amorphous indium aluminum zinc oxide (In:Al:Zn = 3:1:2 in atomic ratio) with interstitial hydrogen (OH species in charge state -1, O–Zn bond length 1.92 Å, O–In bond length 2.21 Å, nonbonded H···O 1.88 Å to the next O) was studied in r2SCAN (remark: a learned potential made the glass; this method's wavenumbers just missed their lab check), where its O-H stretching mode frequency (harmonic) equals 3422 1/cm, its O-H bond length equals 0.981 Å and its net charge on H by Bader partitioning equals 0.61 e.
one Pt adatom on strained Au(111) (ε_xx = ε_yy = +1.5%) was studied in RPBE (remark: not checked against measurements), where its minimum activation energy for surface diffusion by hopping equals 0.169 eV.
Within r2SCAN with semicore states, an O atom (bonded to 1 In and 2 Ga at 1.90 to 2.13 Å) in amorphous In-Ga oxide (In:Ga = 1:1) (defect-free, quenched sample 5) (remark: such values missed their lab check; a learned potential made the glass) is found to have an oxygen-17 quadrupolar coupling C_Q of 3.90 MHz.
The band of the torsion of OH bonded to Si (one mode per cell) at the reacting site after the step Ge-O-H* + HfCl4 → Ge-O-HfCl3* + HCl (earlier: GeCl4 binds at O-H and loses Cl as HCl, then H2O replaces the grafted group's Cl with OH, releasing HCl (three times)) on (101) surface of α-cristobalite SiO2 with 4.9 Q³ silanols/nm² (1.6 nm² surface cell) was studied in rev-vdW-DF2 (remark: such values missed their lab check in r2SCAN+rVV10; the product may have lower forms; less sure, as it couples to atoms that were held), where its harmonic normal-mode frequency equals 551 1/cm.
A C atom (bonded to O and Co; one of 2 alike) of intact adsorbed dicobalt hexacarbonyl tert-butylacetylene on bare cubic TaN(100), distorted (coverage 0.65 per nm²) was studied in r2SCAN+rVV10 (remark: the thin slab distorts; the surface is metastable, as it has a lower form; a lower magnetic state wasn't used; partly dissociated, with a bond stretched by over 18%), where its bonded C–O distance equals 1.15 Å, its bonded C–Co distance equals 1.74 Å and its height z (z = 0 at the top heavy atom of the adsorbate-free surface) equals 3.6 Å.
A vacancy–H defect pair (V_Ge–H_i) in zinc blende SiGe (F-43m) (chemically ordered alloy, total spin moment of 0 μ_B in the -1 charge state and 1 μ_B in the -2 charge state) was studied in HISS (remark: the same atoms are lower as another defect; the spin is unsure; this method missed its lab check), where its (−/2−) charge transition level above the VBM equals 1.11 eV and its (−/2−) charge transition level below the CBM equals 0.24 eV.
An Y atom occupying a Mg lattice site (Y_Mg) in orthorhombic MgZnO2 (Pmc21) (atomically ordered alloy, each species in equilibrium with its pure elemental phase) was studied in r2SCAN with HSE06 band edges (remark: not checked against measurements), where its E_form (E_F at midgap) equals -2.35 eV and its favoured charge state with the Fermi energy at the middle of the band gap equals 1 e.
Within HISS, Cu on Zr's site in monoclinic ZrO2 (P21/c) (net spin 3 μB at charge +2 and 2 μB at charge +1) (remark: the same atoms are lower as another defect; the spin is unsure; the host itself traps this carrier about as well; this method missed its lab check) is found to have a (2+/+) charge transition level above the VBM of 0.80 eV and a (2+/+) charge transition level below the CBM of 5.34 eV.